DFT results

Crystal	System	Functional	Remark	Result
SiO$_{2}$(101) (α-cristobalite, 4.9 single silanols/nm²)	reaction O-InEt2* + H2O → O-InEt(OH)* + C2H6 (co-reactant's ligand exchange; following O-H* + InEt3 → O-InEt2* + C2H6; the grafted In is bonded to one O and one OH of the surface), calculated in a cell of 1.63 square nanometers	transition-state theory on HSE06-D3(BJ)//r2SCAN+rVV10	r2SCAN+rVV10 missed its lab check on barriers	log10 of the pseudo-first-order rate constant (s⁻¹) for reaction of a free site with the gas at 1 Torr and 100 °C -2.7; log10 of the pseudo-first-order rate constant (s⁻¹) for reaction of a free site with the gas at 1 Torr and 200 °C -1.7; log10 of the pseudo-first-order rate constant (s⁻¹) for reaction of a free site with the gas at 1 Torr and 300 °C -1.0; log10 of the pseudo-first-order rate constant (s⁻¹) for reaction of a free site with the gas at 1 Torr and 400 °C -0.6; decadic logarithm of the unimolecular rate constant (s⁻¹) for reaction of the adsorbed complex at 100 °C -2.0; decadic logarithm of the unimolecular rate constant (s⁻¹) for reaction of the adsorbed complex at 200 °C 1.0
cubic TaC	vacancy-assisted diffusion of substitutional gold on tantalum sites, path: the lowest for long-range travel	DFT-PBEsol	a rival form or path lies close; not checked against measurements	lowest principal value of the migration dipole tensor, P$_{saddle}$ − ⟨P$_{ground}$⟩ with the ground state averaged over its orientations (positive when it dilates the lattice) 0.6 eV; middle principal value of the elastic dipole difference between the transition state and the orientational average of the ground state, positive for expansion 10.9 eV; largest principal value of the saddle-point elastic dipole tensor relative to the orientationally averaged ground-state dipole tensor (positive for lattice expansion) 13.5 eV
amorphous Ga-Zn oxide (Ga:Zn = 2:1)	O atom (bonded to 1 Ga and 3 Zn; 3.66 Å from the defect) at an O vacancy holding one H (charge -1; as H on metal; the missing O was bonded to 2 Ga and 2 Zn; nearest metals Ga at 1.8 Å, Zn at 2.1 Å, Zn at 2.1 Å, Ga at 2.4 Å and Ga at 3.3 Å)	DFT-r2SCAN	such values missed their lab check; a learned potential made the glass; metals trap two of the electrons; includes a lasting rearrangement of the glass	C_Q(¹⁷O) -4.07 MHz; electric field gradient asymmetry parameter 0.49
near-interface V_Al, SiO$_{2}$ on the polar faces of Al$_{0.25}$Ga$_{0.75}$N	0.6 Å into the Al0.25Ga0.75N from interface 1, the metal face, (0001), of Al0.25Ga0.75N against SiO2, at a site bonded to 3 N + 1 O	TASK	one site in one model; a broken-symmetry spin state; the same calculation in HSE06 missed its lab check	effective Hubbard correlation energy U of the defect at charge -1 0.83 eV